Simulation summary

HfSn2SiO8 [Immm] / MACE-MPA-0+D3(BJ) (machine-learned potential) / ΔEf -2.5 eV per atom
orthorhombic KLaTi2O6 [Imm2], point defect Zr_La, substituted fraction x = 1/4 / HSE / calculated widest DOS gap near the Fermi level EF 3.681 eV / calculated energy of the lowest unoccupied state relative to the highest occupied state 0.000 eV
cubic LaCu5 [F-43m], neutral point defect H_i, supercell size: 24 atoms / r²SCAN / mean density of states in a window of roughly ±0.4 eV centred on EF 0.413 states/eV per atom
MgRh2 [P63/mmc], (10-10) surface, 13.2 Å film / r²SCAN / mean NN distance 2.631 Å / separation of the film's two opposite outermost atomic planes 11.89 Å / smallest interatomic separation 2.430 Å
orthorhombic Ti2Ta2Zn(100) [Fmmm], slab thickness = 3.5 Å / r2SCAN+SOC / work function Φ 4.1 eV
Mg4IrPtSn2 [P-6m2] / r²SCAN / cell length a 4.566 Å / c lattice constant 8.564 Å
MgLaSn [P4/nmm], (100) surface, 18.4 Å film / r2SCAN+SOC / work function Φ 3.4 eV
tetragonal WPd3Cu2 [P4/mmm], point defect Ti_W, substituted fraction x = 1/4 / GGA-PBEsol / mean density of states in a window of roughly ±0.4 eV centred on EF 0.663 states/eV per atom
tetragonal Cs2TaOCl5 [I4mm], neutral point defect Cs_i, supercell size: 36 atoms / LC-ωPBE (remark: doubtful) / calculated widest DOS gap near the Fermi level EF 5.168 eV / calculated energy of the lowest unoccupied state relative to the highest occupied state 5.168 eV / net spin magnetisation per cell 1 μ_B
trigonal MgCdZn2Te4(11-20) [P3m1], slab thickness = 11.0 Å / GGA-PBEsol / electron affinity 3.6 eV
Sr2LuBiO6 [P21/c] / HSE / ΔEf -2.5 eV per atom
monoclinic Fe3Sn4 [C2/m], neutral point defect Sn_i, 28-site supercell, μ_Fe at the Fe-rich limit / SCAN+rVV10 (remark: doubtful: it includes the strain energy of another functional's geometry) / ΔEf 2.4 eV